PBEsol gives C transport along the coincidence interface of Cu(111) with Ti(0001) (matched at 4:3 surface cells, rotated by 30°, Ti strained by -0.6% and -0.6%) (remark: the same calculation in r2SCAN missed its lab check; an idealized interface; the defect probably lies lower away from the interface) a [-101] diffusion activation energy, migration plus any defect formation of 0.25 eV, a [1-21] diffusion activation energy, migration plus any defect formation of 0.25 eV, a change in diffusion activation energy from bulk to boundary (direction of lowest activation energy) of -0.95 eV and an activation energy in the easiest direction minus the bulk value, plus the segregation energy of -3.12 eV. RPBE gives Sn diffusion along the coincidence interface of Mo(110) with Ti-terminated TiN(111) (matched at 14:13 surface cells, rotated by 0.8°, TiN strained by 0.2% and -2.7%) (remark: the same calculation in r2SCAN missed its lab check; an idealized interface) a [-111] diffusion activation energy, migration plus any defect formation of 3.60 eV, a [1-12] diffusion activation energy, migration plus any defect formation of 3.60 eV, a change in diffusion activation energy from bulk to boundary (direction of lowest activation energy) of -0.12 eV and an activation energy in the easiest direction minus the bulk value, plus the segregation energy of -0.82 eV. PBEsol predicts that B diffusion along the coincidence interface between Mo (110) and the (0001) face of β-Si3N4 (matched at 15:2 surface cells, rotated by 19.5°, Si3N4 strained by 3.6% and 1.5%) (remark: the same calculation in r2SCAN missed its lab check; an idealized interface; some host atoms leave their sites in the lowest form) has a [-111] diffusion activation energy, migration plus any defect formation of 2.26 eV, a [1-12] diffusion activation energy, migration plus any defect formation of 1.78 eV, a change in diffusion activation energy from bulk to boundary (direction of lowest activation energy) of 0.54 eV and an activation energy in the easiest direction minus the bulk value, plus the segregation energy of -1.67 eV. r2SCAN gives yttrium diffusion in bulk face-centered cubic iridium (remark: this method missed its lab check) an activation energy for diffusion (including any defect formation energy) of 3.69 eV.